## bare TiN(100), reaction MoO2Cl2 → MoO2Cl* + Cl* at a full inhibitor layer of hexafluoroacetylacetone (enol) (bound by Hhfac → C5HO2F6* + ½ H2; 2.8 per nm²), 1.78 nm² cell, gas at 10 Pa
transition-state theory on rev-vdW-DF2//r2SCAN+rVV10 results
remark: not checked against measurements; from a constrained structure, not a true saddle; its electronic state is in doubt; the top may be a constrained point on the way into the layer; with estimated vibrations
Arrhenius activation energy of the surface reaction starting from the adsorbed state at 400 °C: 1.35 eV
common logarithm of the forward reaction rate coefficient (per second, from the adsorbed state) at 400 °C: 0.4
lg(k$_{rev}$/s⁻¹), T = 400 °C: 8.7
log10(forward TOF / s⁻¹) at 400 °C, without the back reaction: -10.8

## amorphous HfO$_2$ with 6.7 OH per nm², carrying the product of O-H* + MoO$_2$Br$_2$ → O-MoO$_2$Br* + HBr, reaction MoO2Br* + H2 → MoHO2* + HBr, 1.19 nm² surface unit cell, gas-phase pressure of 10 Pa
transition-state theory on ωB97M-V//r2SCAN+rVV10 results
remark: not checked against measurements; one patch of a glass that a learned potential made
log10 of the net rate per site in s⁻¹ at 150 °C, for this reaction in the absence of competing ones: -13.8
log10 of the net rate per site in s⁻¹ at 250 °C, for this reaction in the absence of competing ones: -10.7
log10 of the net rate per site in s⁻¹ at 350 °C, for this reaction in the absence of competing ones: -8.7
log10 of the net rate per site in s⁻¹ at 450 °C, for this reaction in the absence of competing ones: -7.2

## α-cristobalite SiO$_2$(101) slab terminated by single silanols at a coverage of 4.9 nm⁻², reaction O-H* + Hf(MeCp)2Me(OMe) → O-Hf(MeCp)2Me* + MeOH (Hf(MeCp)2Me(OMe) = methoxo(methyl)bis(methylcyclopentadienyl)hafnium), surface cell area 1.63 nm²
optB88-vdW//r2SCAN+rVV10 results
remark: r2SCAN+rVV10 missed its lab check on barriers
activation energy from the adsorbed state: 0.34 eV
transition-state energy relative to the separated reactants: -0.97 eV